Simulation summary

1. sapphire (Al2O3), interstitial F, in the q = +1 charge state: DFT-r2SCAN on-site force constant of F along the softest direction 5.4 eV/Å², middle eigenvalue of the on-site force-constant matrix of F 11.5 eV/Å², on-site spring constant k_max of fluorine in the direction of greatest stiffness 20.3 eV/Å²